First-principles data

compound  space group  method  result  experiment
Cu8Be  I4/mmm, #139  r2SCAN  crystal density 8.59 g cm⁻³; energy above the lowest-energy combination of other phases 23 meV/atom; atomization energy per atom 3.89 eV/atom; electronic DOS g(EF) 0.28 per eV per atom  -
PbGeTeO6  P312  r2SCAN  crystal density 6.77 g cm⁻³; energy above the lowest-energy combination of other phases -36 meV/atom; atomization energy per atom 4.33 eV/atom  -
Rb2PtC2  P-3m1, #164  r2SCAN  crystal density 4.93 g cm⁻³; energy above the lowest-energy combination of other phases -50 meV/atom; atomization energy per atom 4.64 eV/atom  -
Sr2Au3In4  P-62m, #189  r2SCAN  crystal density 8.98 g cm⁻³; energy above the lowest-energy combination of other phases -10 meV/atom; atomization energy per atom 3.25 eV/atom; electronic DOS g(EF) 0.40 per eV per atom  -
chalcopyrite-type NaPN2  -  r2SCAN  crystal density 3.16 g cm⁻³; energy above the lowest-energy combination of other phases -205 meV/atom  -
AgBiTe2  R-3m, #166  optB86b-vdW  crystal density 8.15 g cm⁻³; energy above the lowest-energy combination of other phases 12 meV/atom; electronic DOS g(EF) 0.14 per eV per atom  AgBiTe2 (phase not stated): density = 8.14 g/cm³ (X-ray density)
TaMo2O6  P4_2/mnm, #136  r²SCAN+rVV10  crystal density 7.55 g cm⁻³; energy above the lowest-energy combination of other phases 58 meV/atom; atomization energy per atom 6.58 eV/atom  -
LiCa2CuN2  P4_2/mnm, #136  r²SCAN+rVV10  crystal density 3.28 g cm⁻³; energy above the lowest-energy combination of other phases -38 meV/atom; atomization energy per atom 4.08 eV/atom  -
CuRuO4  Cmmm  vdW-DF-cx  crystal density 6.26 g cm⁻³; energy above the lowest-energy combination of other phases 23 meV/atom; electronic DOS g(EF) 0.36 per eV per atom  -
chalcopyrite BeSnP2  -  r2SCAN  crystal density 3.96 g cm⁻³; energy above the lowest-energy combination of other phases 5 meV/atom; atomization energy per atom 3.75 eV/atom  -
KNd2S3  P6_3/mmc, #194  r2SCAN  crystal density 4.44 g cm⁻³; energy above the lowest-energy combination of other phases 16 meV/atom; electronic DOS g(EF) 0.24 per eV per atom  -
thortveitite-type Sc2Ge2O7  -  r2SCAN  crystal density 4.20 g cm⁻³; energy above the lowest-energy combination of other phases 11 meV/atom; atomization energy per atom 6.01 eV/atom  -